Calculated properties

Formula  System  Functional  Remark  Aluminum-27 A-tensor principal value closest to zero [MHz]  Intermediate-magnitude principal value of the ²⁷Al hyperfine tensor [MHz]  Largest-magnitude principal value of the ²⁷Al hyperfine tensor [MHz]
w-aluminum nitride  Zr–S defect pair (Zr$_{Al}$–S$_{N}$), charge 0, spin 1, about C3v symmetry, nucleus: Al with 4 N at 1.89 to 1.92 Å, 4.38 Å from the atom with the most spin  hybrid DFT (HSE06)  the isotropic part lacks core polarization  -2.49  -2.49  -2.86